compound & space group & case & theory & remark & result & expt. \\
\hline
La$_{3}$Zn$_{2}$Sn$_{2}$ & Immm & - & MS2 & - & DOS near E$_{F}$ (about ±0.4 eV) 0.848 states/eV per atom & - \\
ZrGe$_{5}$Ta$_{2}$C$_{2}$ & I4/mmm & - & HISS & - & DOS near E$_{F}$ (about ±0.4 eV) 0.555 states/eV per atom & - \\
cubic zirconium monocarbide & - & - & vdW-DF-cx & - & DOS near E$_{F}$ (about ±0.4 eV) 0.158 states/eV per atom & - \\
CdCu2O3 & Pmmn & - & v2-sregTM & - & DOS near E$_{F}$ (about ±0.4 eV) 0.291 states/eV per atom & - \\
Mn4Al3GaGe4 & I4mm & - & PBEsol+SOC & - & DOS near E$_{F}$ (about ±0.4 eV) 0.522 states/eV per atom; maximum site-projected spin moment 2.136 μ_B; maximum absolute m$_{orb}$ over all atomic sites 0.024 μ_B & - \\
Hf$_{5}$ScRu$_{4}$Ga$_{2}$ & I4/mmm & - & OFR2 & - & DOS near E$_{F}$ (about ±0.4 eV) 0.487 states/eV per atom; Sc$_{3}$Ru$_{2}$Ga–Hf$_{3}$Ru$_{2}$Ga mixing energy (P4/mmm endmembers as reference) -15.89 meV per atom & - \\
Ba$_{2}$ScAsS$_{6}$ & Fm$\bar{3}$m & - & SCAN & - & DOS near E$_{F}$ (about ±0.4 eV) 0.569 states/eV per atom & - \\
PdCuIn$_{2}$ & P$\bar{3}$m1 & - & HSE & - & DOS near E$_{F}$ (about ±0.4 eV) 0.369 states/eV per atom; maximum zone-centre vibrational frequency of the computational cell 212.7 cm^-1 & - \\
BaSrPdO$_{2}$Se & I4/mmm & - & vdW-DF3-opt1 & - & DOS near E$_{F}$ (about ±0.4 eV) 0.650 states/eV per atom & - \\
PbS2 & Fd-3m & on the lattice of SnS2 & GGA-PBEsol & - & DOS near E$_{F}$ (about ±0.4 eV) 0.497 states/eV per atom & - \\
ScCu$_{2}$Au$_{2}$Sn & Imm2 & - & r²SCAN & - & DOS near E$_{F}$ (about ±0.4 eV) 0.498 states/eV per atom; maximum zone-centre vibrational frequency of the computational cell 262.0 cm^-1 & - \\
LaHgHfAs$_{3}$ & P2$_{1}$/m & - & r²SCAN & - & DOS near E$_{F}$ (about ±0.4 eV) 0.223 states/eV per atom; maximum zone-centre vibrational frequency of the computational cell 220.9 cm^-1 & - \\
cubic BaNiO3 & Pm-3m, cubic & - & rev-vdW-DF2+SOC & - & DOS near E$_{F}$ (about ±0.4 eV) 1.104 states/eV per atom; maximum site-projected spin moment 0.427 μ_B; maximum absolute m$_{orb}$ over all atomic sites 0.052 μ_B & - \\
SrLaAu2Sn2 & C2/m & - & WC & - & DOS near E$_{F}$ (about ±0.4 eV) 0.475 states/eV per atom & - \\
YZr$_{3}$Al$_{8}$ & P3m1 & - & N12 & - & DOS near E$_{F}$ (about ±0.4 eV) 0.431 states/eV per atom & - \\
Mg$_{2}$NbAu$_{3}$ & P4/mmm & - & GGA-PBEsol & - & DOS near E$_{F}$ (about ±0.4 eV) 0.440 states/eV per atom; maximum zone-centre vibrational frequency of the computational cell 298.7 cm^-1 & - \\
Ti$_{2}$IrAl$_{2}$ & P$\bar{1}$ & - & v2-sregTM & - & DOS near E$_{F}$ (about ±0.4 eV) 0.736 states/eV per atom & - \\
In$_{2}$Al$_{2}$N$_{3}$As & Pm & - & HSE & - & DOS near E$_{F}$ (about ±0.4 eV) 0.086 states/eV per atom & - \\
Y8Si5C & I-4 & - & WC & - & DOS near E$_{F}$ (about ±0.4 eV) 0.423 states/eV per atom & - \\
Zr$_{3}$Ge$_{3}$Ta$_{2}$C$_{2}$ & Fmmm & - & HISS & - & DOS near E$_{F}$ (about ±0.4 eV) 0.544 states/eV per atom & - \\
TaMo$_{4}$W & Amm2 & - & r²SCAN & - & DOS near E$_{F}$ (about ±0.4 eV) 0.477 states/eV per atom; maximum zone-centre vibrational frequency of the computational cell 254.2 cm^-1; Ta$_{5}$W–Mo$_{5}$W mixing energy (Cmmm endmembers as reference) -88.74 meV per atom & - \\
SrCa$_{3}$Ag$_{6}$In$_{2}$ & Pm & - & GAM & - & DOS near E$_{F}$ (about ±0.4 eV) 0.531 states/eV per atom; Sr$_{2}$Ag$_{3}$In–Ca$_{2}$Ag$_{3}$In mixing energy (Cm endmembers as reference) 4.367 meV per atom & - \\
Y$_{2}$Rh$_{2}$PbSi & Imma & - & HSE03 & - & DOS near E$_{F}$ (about ±0.4 eV) 0.507 states/eV per atom; maximum zone-centre vibrational frequency of the computational cell 312.2 cm^-1; YRhSi–YRhPb mixing energy (P4/nmm endmembers as reference) 60.08 meV per atom & - \\
RhSn2 & Fm-3m & - & HSE & doubtful & DOS near E$_{F}$ (about ±0.4 eV) 0.380 states/eV per atom & - \\
Sc2Te2S & C2/c & - & DFT-LDA & - & DOS near E$_{F}$ (about ±0.4 eV) 0.132 states/eV per atom & - \\
Ba$_{3}$La$_{3}$AlGa$_{2}$Si$_{3}$ & C2 & - & r²SCAN & - & DOS near E$_{F}$ (about ±0.4 eV) 0.595 states/eV per atom & - \\
delta-vanadium mononitride & - & - & WC & - & DOS near E$_{F}$ (about ±0.4 eV) 0.832 states/eV per atom & - \\
Hf$_{8}$Rh$_{2}$AgAu & I4/mmm & -1% (110) biaxial strain & r²SCAN & - & DOS near E$_{F}$ (about ±0.4 eV) 0.561 states/eV per atom; E$_{strained}$ − E$_{unstrained}$ 2.777 meV per atom; direction-averaged in-plane stress σ$_{ip}$ (positive for tension) -2.231 GPa & - \\
Ir4Pt & I4/m & - & r²SCAN & - & DOS near E$_{F}$ (about ±0.4 eV) 1.019 states/eV per atom & - \\
Ba$_{6}$InGaO$_{10}$ & I$\bar{4}$2m & +1.5% (001) biaxial strain & r2SCAN+D3(BJ) & - & DOS near E$_{F}$ (about ±0.4 eV) 1.097 states/eV per atom; E$_{strained}$ − E$_{unstrained}$ 2.578 meV per atom; direction-averaged in-plane stress σ$_{ip}$ (positive for tension) 1.507 GPa & - \\
TaMoB$_{2}$ & C2 & - & r²SCAN & - & DOS near E$_{F}$ (about ±0.4 eV) 0.337 states/eV per atom & - \\
PtMn & P4/mmm & (110) plane strained biaxially by +2.25%, remaining dimensions unchanged & optB88-vdW & - & DOS near E$_{F}$ (about ±0.4 eV) 0.561 states/eV per atom; maximum site-projected spin moment 3.644 μ_B; E$_{strained}$ − E$_{unstrained}$ 16.93 meV per atom; direction-averaged in-plane stress σ$_{ip}$ (positive for tension) 7.847 GPa & unstrained PtMn (P4/mmm): ordered moment 4.3 μB (for Mn, atomically ordered) \\